Simulation summary

ruthenium monosilicide (Pm-3m, no. 221), Ni at an interstitial site (Ni_{i}) / r2SCAN / Bader charge of Ni -1.01 e / magnetic moment of Ni 0 μB / relaxation volume 20.5 Å³ / shortest Ni-Si distance 2.02 Å / shortest Ni-Ru distance 2.11 Å
Pd2Si (P-62m), Ni migration by the vacancy mechanism, on Pd's site, paired with a vacancy of Pd / r2SCAN / Bader charge of Ni (in the lowest state) -0.17 e / magnetic moment of Ni (in the lowest state) 0 μB / relaxation volume (in the lowest state) -7.2 Å³ / shortest Ni-Si distance (in the lowest state) 2.33 Å / shortest Ni-Pd distance (in the lowest state) 2.73 Å
nickel interstitial in amorphous SrTiO3, net charge +2, mean of per-cell minimum-energy sites / r2SCAN (remark: a learned potential made the glass) / Bader charge of Ni 1.19 e / net spin moment 2 μB
cobalt disilicide (Fm-3m, no. 225), added Ni atom, in a Co site, the original Co pushed off it / r2SCAN / Bader charge of Ni -1.14 e / magnetic moment of Ni 0 μB / relaxation volume 3.4 Å³ / shortest Ni-Si distance 2.32 Å
nickel interstitial in amorphous Zn2SiO4, charge state +2, averaged over cells / r2SCAN (remark: a learned potential made the glass) / Bader charge of Ni (at the start of migration) 1.33 e / net spin moment (at the start of migration) 2 μB / distance from Ni to its nearest atom (at the start of migration) 1.96 Å / strain energy of the glass (at the start of migration) 3.63 eV
niobium disilicide (P6222, no. 180), vacancy-mediated migration of Ni, replacing silicon, with a silicon-site vacancy as its partner / r2SCAN / Bader charge of Ni (at the transition state) -0.40 e / magnetic moment of Ni (at the transition state) 0 μB / relaxation volume (at the transition state) 0.0 Å³ / shortest Ni-Si distance (at the transition state) 2.27 Å / shortest Ni-Nb distance (at the transition state) 2.55 Å